First-principles data

[PBE] B2S2Te in I4_1md, -1.2% uniaxial strain along [110]: energy relative to the unstrained cell = 0.985 meV/atom, uniaxial stress, positive in tension = -1.536 GPa
[PBEsol] intermetallic Cu3Co2Ni3 in P-4m2: net moment = 0.62 μB per atom
[PBEsol] strontium calcium niobium oxide (SrCaNb2O6) in P4/mmm (remark: doubtful): density of states within about 0.2 eV of the Fermi level = 0.243 states/eV per atom
[GLLB-SC] KAlTe2 in I4/mcm, +2% biaxial strain in the (001) plane: theoretical smallest direct gap = 3.355 eV